AM05 run on ordered Ge2.5Sn0.5N4 (space group Pm), neutral Sn antisite on the Ge site (Sn_Ge) (site 2 of 5), pure-element reservoirs, 28-atom supercell (remark: doubtful: it includes the strain energy of another functional's geometry) finished: energy of formation = 1.4 eV
GGA-PBEsol run on tetragonal hafnium oxide, biaxially strained by +0.5% in the (001) plane finished: a-axis lattice constant = 3.570 Å, cell parameter along the c axis = 5.120 Å
GGA-PBEsol run on ordered Ga0.8Al0.2As (space group Cm), neutral Ga vacancy (V_Ga) (site 1 of 4), 30-atom host supercell finished: mean outward relaxation of the nearest neighbours around the defect = -0.290 Å, greatest distance moved by any host atom = 0.331 Å
GGA-PBEsol run on HfTaCN(11-20) slab (space group R3m), 6.3-Å-thick slab finished: average DOS within approximately ±0.2 eV of the Fermi level = 0.396 states/eV per atom